Crystal & Space group & Method & Magnetic moment [μB/atom] \\
\hline
orthorhombic Fe$_{2}$MnPd$_{7}$Pt$_{2}$ & Pmm2 & PBE & 1.10 \\
monoclinic Fe$_{2}$MnNb$_{2}$O$_{8}$ & C2/c & r2SCAN & 0.00 \\
CrNbCSi & R3m & PBEsol & 0.11 \\
orthorhombic CCo$_{3}$ & Pnma & WC & 0.80 \\